First-principles data

magnesium beryllium tin arsenide (MgBeSn2As4) (space group I-4) was studied in GW (G0W0@r²SCAN), where its calculated minimum direct band gap equals 1.41 eV, its VBM quasiparticle weight Z equals 0.76, its quasiparticle weight at the conduction band minimum equals 0.77, its calculated E_g (with SOC) equals 1.31 eV and its calculated E_g^dir (with SOC) equals 1.31 eV.
intermetallic Pd4GaBi (space group Pmna) was studied in r2SCAN meta-GGA, where its principal EFG component V_zz at the Ga site equals -9.22 ×10²¹ V/m², its asymmetry parameter of the electric field gradient at Ga equals 0.55, its absolute value of the nuclear quadrupole coupling constant of gallium equals 38.1 MHz, its highest zero-field quadrupole resonance frequency of the Ga nuclei equals 20.0 MHz, its principal EFG component V_zz at the Bi site equals 35.2 ×10²¹ V/m² and its asymmetry parameter of the electric field gradient at Bi equals 0.65.